HSE06 on r2SCAN geometries gives an O atom (bonded to 3 Ga; 3.54 Å from the defect) at an O vacancy holding two H (charge +2; as one H on metal and a hydroxyl; the missing O was bonded to 3 Ga; nearest metals Ga at 1.9 Å, Ga at 2.3 Å, Ga at 2.5 Å, Ga at 2.7 Å and Ga at 2.9 Å) in glassy Ga2O3 (remark: such values missed their lab check; a learned potential made the glass) a ¹⁷O QCC (C_Q) of 6.95 MHz.
HSE06-D3(BJ) on r2SCAN+rVV10 geometries predicts that 1L-MoSe2 on polar 1L-In2S3 (α-In2Se3 type) (2×2 on √3×√3 cells, rotated by 30°, the polar layer strained to fit, the polar layer's dipole away from MoSe2, which lies on its sixfold side) (remark: not checked against measurements) has an electrostatic potential difference (top vacuum minus bottom vacuum) of -1.605 V.
r2SCAN+rVV10 gives the reaction Al-O + H2O → Al-OH + H-O of one molecule with one Al-O bond in LaAlO3 with an amorphous structure (at one 1.73 Å bond picked as typical, with the attacked Al bonded to 4 O, and the leaving O to 2 Al and 2 La at angles of 84°, 118° and 131° to the bond) (remark: a learned potential made the glass) a computed Eg (Γ point, unreacted cell without the molecule) of 3.95 eV and a computed band gap Eg of the simulation cell (Γ point, pre-reactive complex) of 4.10 eV.
rev-vdW-DF2 gives the band of the skeletal bend at N bonded to two C and Hf (mixed with the torsion of CH3 bonded to C; skeletal bend at Hf bonded to Ge and three N; the lower in wavenumber of 2 such; one mode per cell) at the reacting site after the step Ge-H* + Hf(NEtMe)4 → Ge-Hf(NEtMe)3* + HNEtMe on Ge(100)-(2×1), with one H on each dimer atom (1.3 nm² cell) (remark: the product may have lower forms) an ω_harm of 305 1/cm.
G0W0@ωB97X-D3(BJ)//ωB97X-D3(BJ) predicts that gaseous benzotriazole has an electron binding energy of occupied level 13, numbered downward from the highest with degenerate levels taken together of 18.4 eV.
r2SCAN on r2SCAN+rVV10 geometries gives a Si atom (in Cl3Si; bonded to 3 Cl, and to O of the surface) of the adsorbed product of the step SiCl4 → SiCl3* + Cl* on clean m-HfO2(-111) (coverage 0.76 per nm²) (remark: the product may have lower forms) a ground-state q_Bader(Si) of 2.98 e, a Si Bader charge (core-hole state, incl. hole charge) of 2.62 e and an adsorbate Bader electron gain in the core-hole state (overstates charge transfer) of 0.30.
HSE06 gives Sn on Al's site in wurtzite AlN (space group P63mc) (charge 0, spin 1/2, about Cs symmetry, nucleus: N with 3 Al at 1.89 to 1.91 Å and 1 Sn at 2.10 Å, 2.1 Å from the atom with the most spin) (remark: this charge is never the stable one) a ¹⁴N A-tensor eigenvalue of smallest magnitude of 10.7 MHz, a ¹⁴N HFC principal value Aii (second largest in magnitude) of 10.8 MHz, a largest-magnitude principal value of the ¹⁴N hyperfine tensor of 12.9 MHz and a core-polarization correction to the ¹⁴N Fermi-contact hyperfine coupling of -0.23 MHz.
HSE06 on r2SCAN geometries gives Sn-substituted GaP (F-43m, 3.12% Sn occupancy on the Ga site, 7.7×10²⁰ cm⁻³) (periodic array of neutral dopants, at the undoped r2SCAN lattice, no spin-orbit coupling) (remark: this method missed its lab check) a computed energy gap change of the dopant-free host with an equal number of excess electrons in a homogeneous neutralizing background of -0.030 eV.